Task: estimate the r²SCAN result for Zn3Hf5 (No. 123).
Answer: energy of formation -0.21 eV/atom

Q: What does HSE06 give for defect chalcopyrite Al2ZnSe4?
A: The energy of formation is -0.99 eV/atom.

Task: estimate the r²SCAN result for OsTc (No. 187) (spin-restricted).
Answer: energy of formation -0.09 eV/atom

Task: estimate the r2SCAN+rVV10 result for K2TeSe3 (No. 14).
Answer: energy of formation -0.83 eV/atom